DFT results

GGA-PBE predicts that K4NaCl5 in R-3m has an energy of formation of -1.94 eV/atom.

GGA-PBE gives tetragonal MgGeSi2N4 in I-4 (remark: doubtful) an energy of formation of -0.63 eV/atom.